{"formula": "(001)-oriented SrRuO₃/P4mm-PbTiO₃/SrRuO₃ heterostructure with RuO₂-terminated electrodes under short-circuit boundary conditions", "case": "17 cation planes thick, ending in PbO, cubic perovskite SrRuO3 strained to fit the film, abrupt single-domain model, with Ba in place of all the outermost cations at its top interface, polarized away from the top interface", "xc": "r²SCAN+rVV10", "remark": "not checked against measurements; sensitive to spin; a band edge is near the Fermi level in r2SCAN+rVV10, so carriers may spill into the film", "electric displacement field in the film's middle [μC/cm²]": 56.9}